Computed values

Hf₃Te₄ [R3̄m] ((0001) plane strained biaxially by -0.75%) was studied in PBE+D3(BJ), where its average volume per atom equals 27 Å³ per atom.

Within r2SCAN meta-GGA, Pb₂SeTe [Pm] is found to have an average volume per atom of 32 Å³ per atom.